When the solute Cd on the (111) surface of Ni (Fm-3m, cubic) (vicinal (332) face without reconstruction, 11.3 Å terraces separated by close-packed B ledges (triangular microfacets), one ledge-attached Cd adatom per 7.3 Å of ledge) is calculated with RPBE on rescaled PBEsol geometries, the magnetic moment on the Cd atom is 0.0 μ_B.